Formula & Space group & Theory & E$_{form}$ [eV atom⁻¹] \\
\hline
NaNi$_3$(CO$_3$)$_4$ & R32, No. 155 & r2SCAN+U & -1.50 \\
InGeTaS$_5$ & P$\bar{1}$, No. 2 & r2SCAN meta-GGA & -0.71 \\
Sc$_2$MgIr$_5$B$_2$ & P4/mbm, No. 127 & r2SCAN meta-GGA & -0.85 \\
YRu$_2$SiP & I4mm, No. 107 & r2SCAN meta-GGA & -1.11 \\
Ni$_2$FeAsO$_6$ & R3, No. 146 & r2SCAN+U & -1.43 \\
Y6Mn2Ga & Immm & r2SCAN meta-GGA & -0.13 \\
RbAgMnSe$_2$ & Cmme, No. 67 & r2SCAN+rVV10 & -0.91 \\
CuAg$_6$ & C2/m, No. 12 & r2SCAN meta-GGA & 0.05 \\
WMoTe2S2 & P-6m2 & r2SCAN+rVV10 & -0.52 \\
Sc$_4$Co$_3$Ga & P4/mmm, No. 123 & r2SCAN meta-GGA & -0.40 \\
CaAg$_4$Zn$_2$ & I4/mmm, No. 139 & r2SCAN meta-GGA & -0.17 \\
Sr$_2$La$_4$Sb$_3$N$_2$ & I4/mmm, No. 139 & r2SCAN+rVV10 & -1.42 \\